## Mg<sub>3</sub>PtAl<sub>3</sub>Si<sub>2</sub> (magnesium platinum aluminum silicide) (space group P-62m, hexagonal)
DFT-r2SCAN results
orbital-resolved DOS at E<sub>F</sub> for Pt 5d (eV⁻¹ per Pt atom): 0.044
orbital-resolved DOS at E<sub>F</sub> for Al 3p (eV⁻¹ per Al atom): 0.19
orbital-resolved DOS at E<sub>F</sub> for Si 3p (eV⁻¹ per Si atom): 0.36

## Sr2FeSnO6 (space group P4/mmm, no. 123)
r²SCAN+U results
main component V<sub>zz</sub> of the EFG tensor at Sn: -2.88 ×10²¹ V/m²
EFG asymmetry parameter η at the Sn site: 0.00

## ABW-type AlCsSiO<sub>4</sub>
DFT-r2SCAN results
Cs 5p electron count per atom (filled states): 5.9
centroid of the occupied Cs 5p PDOS (E<sub>VBM</sub> = 0): -6.29 eV
Al 3p electron count per atom (filled states): 0.8
centroid of the occupied Al 3p PDOS (E<sub>VBM</sub> = 0): -3.73 eV
Si 3p electron count per atom (filled states): 0.9
centroid of the occupied Si 3p PDOS (E<sub>VBM</sub> = 0): -3.94 eV

## Mn2Si (space group P63/mmc)
DFT-r2SCAN results
orbital-resolved DOS at E<sub>F</sub> for Mn 3d (eV⁻¹ per Mn atom): 0.37
orbital-resolved DOS at E<sub>F</sub> for Si 3p (eV⁻¹ per Si atom): 0.18